Calculated properties

r2SCAN meta-GGA predicts that Cd3TeO6 (P21/c) has a depth of the self-trapped hole's level of 1.32 eV, a hole self-trapping energy of 0.34 eV and a depth of the level of a hole self-trapped on O of 1.32 eV.

r2SCAN meta-GGA gives BiCdAu2 (P-6m2) a magnetic moment of 0.0 μB/atom.

r2SCAN+rVV10 predicts that Mo7PdSe16 (P1) has a volume of 21 Å³/atom.

r2SCAN+rVV10 gives Ag16Hg8FeSn7Se8S24 (Cm) a density of 5.90 g/cm³, an energy above competing phases of 44 meV/atom, a cohesive energy of 3.10 eV/atom and a states at Fermi level of 0.16 per eV per atom.

r2SCAN meta-GGA predicts that AgRh15Mn16Si16 (Cm) has a formation energy of -0.7 eV/atom.

r2SCAN meta-GGA gives In2PtSr (Cmcm) a density of 8.65 g/cm³, an energy above competing phases of -33 meV/atom, a cohesive energy of 3.87 eV/atom and a states at Fermi level of 0.41 per eV per atom.

r2SCAN meta-GGA gives Zr2B (R-3m) a shear modulus of 65 GPa and a Young's modulus of 165 GPa.

G0W0 with the Bethe-Salpeter equation (from r2SCAN) predicts that ZnMoO4 (P2/c) has a calculated optical gap by G0W0 and the Bethe-Salpeter equation of 3.28 eV, an energy of the lowest direct exciton by G0W0 and the Bethe-Salpeter equation of 3.28 eV and a calculated binding energy of the exciton that the optical gap counts of 0.37 eV. When it is measured, the band gap is 3.22 eV (wolframite).

r2SCAN meta-GGA gives chalcopyrite GaLiSe2 a formation energy of -1.1 eV/atom.

the study of doping limits (r2SCAN+rVV10, against HSE06's band edges) gives Ba5Sb4 (Cmce) a n-type doping limit below the conduction-band bottom of -0.23 eV and a p-type doping limit above the valence-band top of -0.59 eV.

HSE06 hybrid DFT gives Ga2Ru (Fddd) a complexity factor of the holes in HSE06 of 1.1, a hole mass in HSE06, in the lightest direction of 0.12 mₑ, a hole mass in HSE06, in the heaviest direction of 0.28 mₑ, a least vertical distance from the holes' band to the next, near its edge, in HSE06 of 1.28 eV, an assured complexity factor of the holes in HSE06 of 1.1 and an assured density-of-states mass of the holes in HSE06 of 0.20 mₑ.

r2SCAN meta-GGA predicts that a (131) slab of Pd13Si2 (P-1) has a work function of 5.0 eV.